Computed values

We ran r2SCAN on a (001)-oriented calcium metaplumbate surface (space group Pnma, orthorhombic) and found that its surface energy is 1.15 J/m².
When a (011)-oriented silver(I) selenide surface (space group Pnma, orthorhombic) is calculated with r²SCAN+rVV10, the surface energy is 0.64 J/m².
When a (110)-oriented Zn2InBi5 surface (space group Cm, monoclinic) is calculated with r²SCAN+rVV10, the surface energy is 0.49 J/m².
We ran r²SCAN+rVV10 on the (001) surface of U8NbSb8Te7 (space group I4mm) and found that its surface energy is 0.47 J/m².
We ran PBEsol on a (110)-oriented La3ZrO surface (space group Pm-3m, cubic) (remark: perhaps lowered by a distortion) and found that its surface energy is 1.12 J/m².
When the (331) surface of Y15ScAu16 (space group Fm-3m) is calculated with PBEsol, the surface energy is 1.21 J/m².
We ran r2SCAN on a (111)-oriented Y3Pd2Au3 surface (space group P4/mmm, tetragonal) and found that its surface energy is 1.10 J/m².
When the (310) surface of Ba2Sc2O5 (space group Ima2) is calculated with r2SCAN, the surface energy is 1.11 J/m².
When a (111)-oriented Hf3ZrN surface (space group Cm, monoclinic) is calculated with r2SCAN, the surface energy is 2.13 J/m².
We ran r2SCAN on a (100)-oriented Th3P4-type Ce3S4 surface and found that its surface energy is 0.74 J/m².
When a (010)-oriented Ag2SnTe3 surface (space group Imm2, orthorhombic) is calculated with r²SCAN+rVV10, the surface energy is 0.32 J/m².
We ran r2SCAN on the (121) surface of PrScO3 (space group Pnma) and found that its surface energy is 1.33 J/m².